{"compound": "amorphous In2O3", "system": "O atom (bonded to 4 In; 2.98 Å from the defect) at an O vacancy holding one H (charge +1; as H on metal; the missing O was bonded to 4 In; nearest metals In at 2.3 Å, In at 2.4 Å, In at 2.5 Å, In at 2.6 Å and In at 3.5 Å)", "method": "r2SCAN", "remark": "such values missed their lab check; a learned potential made the glass", "electric quadrupole coupling constant C_Q of the O-17 nucleus [MHz]": -2.84, "asymmetry parameter η of the electric field gradient tensor": 0.85}
{"compound": "alpha-Al2O3", "space_group": "R-3c", "system": "Y on Al's site next to Zr on Al's site, in its lowest form at each charge", "method": "HSE06", "remark": "the supercell may bias an open shell's anisotropy; not checked against measurements", "minimum principal component of the elastic dipole tensor, charge state -1, Fermi level at the valence band maximum (positive for expansion) [eV]": 35.4, "middle of the three eigenvalues of the elastic dipole P, charge state q = -1, Fermi level pinned at the VBM, P > 0 for expansion [eV]": 47.8, "elastic dipole tensor, max. principal value (q = -1, EF at VBM, > 0 for expansion) [eV]": 57.4}
{"compound": "Si vacancy with added H near the interface of SiO2 on Si0.75Ge0.25(001) strained to Si", "system": "0.9 Å from interface 1 on the Si₀.₇₅Ge₀.₂₅ side", "method": "HSE06", "remark": "one site in one model; the passivant doesn't stay bonded at the defect; the defect moves or rebonds away from this site; includes a wider rearrangement of the stack; this method missed its lab check", "thermodynamic charge-state transition energy (0/-1) from the valence band top of Si₀.₇₅Ge₀.₂₅ [eV]": 0.64}
{"compound": "clean Al(111) surface", "system": "surface Al atom (bonded to 8 Al, and to C of the adsorbate; 0.2 Å above the adsorbate-free surface's top heavy atom) beside intact adsorbed HCOOH, at a coverage of 0.91/nm²", "method": "PBEsol ΔSCF on r²SCAN+rVV10 geometries", "remark": "its lab check passed, but had no case like this", "Al 2p3/2 core-level binding energy relative to EF (calibrated against one experimental peak) [eV]": 72.63, "aluminum 2p3/2 core-electron binding energy shift (ΔCEBE) from the same level in the substrate [eV]": -0.01}
{"compound": "amorphous In-Ga oxide (In:Ga = 1:1)", "system": "O atom (bonded to 3 Ga; 2.00 Å from the defect) at an O vacancy (charge +2; the missing O was bonded to 3 Ga; nearest metals Ga at 2.0 Å, Ga at 2.2 Å, Ga at 2.3 Å, Ga at 3.2 Å and In at 3.5 Å)", "method": "HSE06 on r²SCAN geometries", "remark": "such values missed their lab check; a learned potential made the glass", "electric quadrupole coupling constant C_Q of the O-17 nucleus [MHz]": 5.15}
{"compound": "Si(100)-(2×1) with the dangling bond of each dimer atom saturated by H", "system": "band of the antisymmetric deformation of CH3 bonded to C (mixed with the antisymmetric deformation of CH3 bonded to O; 4 modes per cell) at the reacting site after the step Si-H* + Hf(MeCp)2Me(OMe) → Si-Hf(MeCp)2(OMe)* + CH4, computational cell 1.2 nm² in area", "method": "rev-vdW-DF2", "remark": "not checked against measurements; the product may have lower forms", "infrared band strength per cell for out-of-plane polarisation [km/mol]": 11}
{"compound": "(101) surface of α-cristobalite SiO₂ with 4.9 Q³ silanols/nm²", "system": "band of the twist of NH2 bonded to N and Ru (mixed with the bend of NH bonded to N and Ru; rock of NH2 bonded to N and Ru; one mode per cell) at the reacting site after the step O-Ru(EtCp)* + N2H4 → O-Ru(NHNH2)* + EtCpH (earlier: Ru(EtCp)(dmpd) binds at O-H and loses dmpd as Hdmpd; dmpd = 2,4-dimethylpentadienyl), computational cell 1.6 nm² in area", "method": "PBEsol", "remark": "such values missed their lab check in r2SCAN+rVV10; the product may have lower forms", "wave number (harmonic) [1/cm]": 1087}
{"compound": "H loss from adsorbed N₂H₄ to give NH₂NH* and H* on Mo(321) after preadsorption of 2.4 C5H5 per nm²", "system": "slab area 1.67 × 10⁻¹⁴ cm² per cell", "method": "optB88-vdW//rev-vdW-DF2", "remark": "the same calculation in rev-vdW-DF2 missed its lab check on clean surfaces' barriers; the layer has a lower arrangement that the search missed; the clean surface's cell may differ in width", "ΔEa,app (covered − clean), with gas-phase reference states [eV]": 0.07}
{"compound": "Si–O bond cleavage in the silicon oxynitride cluster model Si(NH₂)₃-OSiH₃ by H₂PO₄⁻ in aqueous solution", "system": "associative attack at 1 molar etchant, with 3 more water molecules included explicitly", "method": "ωB97M-V/C-PCM//B3LYP-D4", "remark": "this method missed its lab check; the change with temperature is unreliable; probably overstates the barrier, as another protonated group would leave first", "lg(k/s⁻¹) per bond from Eyring theory at 80 °C and c(etchant) = 1 mol/L": -1.1, "lg(k/s⁻¹) per bond from Eyring theory at 160 °C and c(etchant) = 1 mol/L": 1.0}
{"compound": "4H-SiC", "system": "silicon-site magnesium next to fluorine in an interstitial position (Mg_Si–Fᵢ), 4H, Si(k) site, q = 0, S = 1/2, approx. Cs symmetry", "method": "r²SCAN on HSE06 geometries", "summed spin population Σρ(C) [electrons]": 0.91, "summed spin population Σρ(F) [electrons]": 0.02, "summed spin population Σρ(Mg) [electrons]": 0.04, "summed spin population Σρ(Si) [electrons]": 0.03}
{"compound": "the reaction Ti(CH3)Cl3* → Ti(CH3)Cl2* + Cl* on Al-terminated γ-TiAl(110) precovered with 8.8 Cl per nm²", "system": "1.37 nm² cell", "method": "harmonic transition-state theory on RPBE//rev-vdW-DF2", "remark": "the surface itself rearranges; the layer rearranges into a lower form than its reference; an adsorbed state may be short-lived; counts from the reactant's rearranged layer; the top may be too high, as its layer is in a higher form than the reactant's; the search may have missed a lower arrangement of the layer; may include a further rebuilding of the surface; the layer is metastable; only an estimate, as no saddle converged; may be too fast, as any rise to the separated fragments isn't counted; the reactant is unbound in this method, so this means little", "log10 of the forward rate coefficient in s⁻¹ at 200 °C": -38.1, "log10 of the forward rate coefficient in s⁻¹ at 300 °C": -29.7, "log10 of the forward rate coefficient in s⁻¹ at 400 °C": -23.8}
{"compound": "amorphous In-Ga-Zn oxide (In:Ga:Zn = 2:1:2)", "system": "Ga atom (bonded to 4 O at 1.82 to 1.86 Å) (the lower in coupling of 2 such), defect-free, quenched sample 5", "method": "LAK on r²SCAN geometries", "remark": "such values missed their lab check; a learned potential made the glass", "⁷¹Ga quadrupole coupling C_Q (eQV_zz/h) [MHz]": -6.0}